* hydrogenated a-SiC containing 42 atom % H (Si40C44H60 supercell), reaction Si-C + HCl → Si-Cl + H-C of one molecule with one Si-C bond, one 1.9 Å bond, chosen for its low-lying saddle point, between the attacked Si (bonded to 4 C) and the leaving C (bonded to 4 Si, at 84°, 104° and 136° to the bond): r2SCAN+rVV10 (remark: the glass is a bond-switching model; the highest of 2 saddles; rough, as the saddle's unstable mode wasn't resolved) transition-state ΔZPE with respect to the free molecule and the bare glass 0.09 eV
* amorphous SiO2 (low density), reaction Si-O + NH3 → Si-NH2 + H-O of one molecule with one Si-O bond, a single typical 1.61 Å bond between the attacked Si (bound to 4 O) and the leaving O (bound to 2 Si, bond angle 146°): r2SCAN+rVV10 (remark: the glass is a bond-switching model; rough, as the saddle's unstable mode wasn't resolved) transition-state ΔZPE with respect to the free molecule and the bare glass 0.04 eV
* amorphous SiOCN (hydrogen content 11 at.%, cell composition Si40O40N18C10H14), reaction Si-N + CH3OH → Si-OCH3 + H-N of one molecule with one Si-N bond, single representative site, d(Si–N) = 1.72 Å, attacked Si coordination: 2 O + 2 N, leaving N coordination: 3 Si, ∠Si–N–Si = 122° and 127° to the breaking bond: r2SCAN+rVV10 (remark: the glass is a bond-switching model; other bonds change too; the attacked bond doesn't fully break) transition-state ΔZPE with respect to the free molecule and the bare glass -0.01 eV, zero-point energy correction to the reaction energy (relative to the free gas and the empty glass) 0.13 eV
* HfSiO4 glass, reaction Si-O + NH3 → Si-NH2 + H-O of one molecule with one Si-O bond, single site chosen for a low-energy product: bond length 1.59 Å, Si under attack bound to 4 O, departing O bound to 1 Si and 1 Hf with a bond angle of 103°: r2SCAN+rVV10 (remark: a learned potential made the glass; the highest of 2 saddles) transition-state ΔZPE with respect to the free molecule and the bare glass -0.03 eV
* amorphous AlN, reaction Al-N + CH3OH → Al-OCH3 + H-N of one molecule with one Al-N bond, at one 1.9 Å bond picked for a low transition state, with the attacked Al bonded to 4 N, and the leaving N to 5 Al at angles of 85°, 96°, 104° and 133° to the bond: r2SCAN+rVV10 (remark: a learned potential made the glass; other bonds change too; rough, as the saddle's unstable mode wasn't resolved; the attacked bond doesn't fully break) transition-state ΔZPE with respect to the free molecule and the bare glass 0.07 eV
* Ga2O3 glass, reaction Ga-O + H2S → Ga-SH + H-O of one molecule with one Ga-O bond, a single typical 1.85 Å bond between the attacked Ga (bound to 5 O) and the leaving O (bound to 2 Ga, bond angle 126°): r2SCAN+rVV10 (remark: a learned potential made the glass; other bonds change too; rough, as the saddle's unstable mode wasn't resolved; the attacked bond doesn't fully break) transition-state ΔZPE with respect to the free molecule and the bare glass 0.10 eV
* Hf2Si2O5N2 glass, reaction Hf-O + HCl → Hf-Cl + H-O of one molecule with one Hf-O bond, at one 2.02 Å bond picked for a low transition state, with the attacked Hf bonded to 3 O and 2 N, and the leaving O to 1 Si and 1 Hf at an angle of 104° to the bond: r2SCAN+rVV10 (remark: a learned potential made the glass; the attacked bond doesn't fully break) transition-state ΔZPE with respect to the free molecule and the bare glass 0.03 eV, zero-point energy correction to the reaction energy (relative to the free gas and the empty glass) 0.13 eV